According to DFT (LDA), the (11-20) facet of Pb$_{2}$STe [No. 166] (slab thickness = 8.7 Å) has a calculated bandgap energy of 1.01 eV. At the HSE06@PBE level, KInTe$_{2}$ [No. 140] shows a calculated bandgap energy of 1.68 eV. According to DFT-PBE, the (001) facet of gamma-LiFeO$_{2}$ (slab thickness = 8.4 Å) (remark: not the ground state) has a calculated bandgap energy of 0.00 eV. At the DFT-HSE06 level, SnO [No. 62] shows a calculated bandgap energy of 2.25 eV. When SnO (P4/nmm) is measured, the band gap is 0.7 eV (indirect, optical absorption). According to PW91, the (11-20) facet of AlCu$_{2}$InO$_{4}$ [No. 164] (slab thickness = 7.8 Å) has a calculated bandgap energy of 0.28 eV. At the HSE06@PBE level, SiCO4 [P1] shows a calculated bandgap energy of 8.34 eV. At the DFT (LDA) level, a two-dimensional crystal of Ge$_{2}$CO$_{2}$ [No. 119] (1-layer-thick film) shows a calculated bandgap energy of 1.56 eV. At the HSEsol level, the (110) facet of zincblende SiGe (9.8 Å film with H-terminated surfaces) shows a calculated bandgap energy of 1.65 eV. In the lab, Si0.5Ge0.5 (alloy, amorphous) shows an optical gap of 1.43 eV (film, hydrogenated a-Si,Ge:H, about 50 at.% Ge, magnetron sputtered, Tauc plot). According to HSE06@PBE, a (010) film of HfZrO4 (about 10 Å thick (on the ordered crystal's own axes), with Se for the outermost O) has a calculated bandgap energy of 3.09 eV. At the DFT-PBEsol level, the (110) facet of CsCl-type MgY (slab thickness = 13.4 Å) shows a calculated bandgap energy of 0.00 eV. According to PBE+D3(BJ), InGaSSe [No. 160] has a calculated bandgap energy of 0.75 eV. At the PW91 level, the (110) surface of TiRuO4 [I41md] (9.3 Å film) shows a calculated bandgap energy of 0.00 eV. According to DFT-HSE06, the (110) facet of chalcopyrite CuGaSe$_{2}$ (slab thickness = 4.0 Å) has a calculated bandgap energy of 2.79 eV. Experimentally, bulk CuGaSe2 (chalcopyrite, I-42d) has a band gap of 1.68 eV. According to DFT-HSE06, the (010) surface of In2AlP2As [Imm2] (12.4 Å film) has a calculated bandgap energy of 1.93 eV. At the DFT (LDA) level, SnPt$_{2}$Se$_{6}$ [No. 12] shows a calculated bandgap energy of 0.00 eV. At the PBE0@PBE level, the (100) facet of InI [No. 63] (slab thickness = 7.1 Å) shows a calculated bandgap energy of 2.91 eV. According to DFT-PBEsol, the (10-10) surface of TaNb2N3 [R32] (8.8 Å film) has a calculated bandgap energy of 0.00 eV. At the DFT (LDA) level, a (001) film of W2Re (about 13 Å thick ({110} on the underlying cubic axes)) shows a calculated bandgap energy of 0.00 eV. According to HSE06@PBE, the (11-20) surface of Mg4SSe3 [P-6m2] (6.7 Å film) has a calculated bandgap energy of 3.20 eV. According to revTPSS, HfZr$_{3}$NbN$_{5}$ [No. 44] has a calculated bandgap energy of 0.00 eV. According to PW91, the (001) surface of RhCu2 [I4/mmm] (16.4 Å film) has a calculated bandgap energy of 0.00 eV. At the RPBE level, the (10-10) facet of 4H-SiC (5.3 Å film with H-terminated surfaces) shows a calculated bandgap energy of 3.29 eV. Experiment gives bulk SiC (4H, P63mc) a band gap of 3.26 eV (300 K). At the DFT-PBEsol level, the (0001) facet of alpha-quartz SiO$_{2}$ (slab thickness = 9.1 Å) shows a calculated bandgap energy of 3.72 eV. Measurements on bulk SiO2 (hexagonal, P3121) find a band gap of 8.9 eV (direct). According to DFT-r2SCAN, the (010) facet of CrTaN$_{2}$ [No. 8] (slab thickness = 6.2 Å) (remark: not the ground state) has a calculated bandgap energy of 0.00 eV.